Calculated properties

At the r2SCAN+U level, the MnCaB<sub>2</sub>O<sub>5</sub>(010) surface in P2<sub>1</sub>/c, monoclinic shows an ionization potential (IP) of 4.71 eV.
At the r2SCAN level, W<sub>18</sub>CoZn<sub>17</sub>N<sub>36</sub> in P-3m1, trigonal shows an incompressibility of 289 GPa.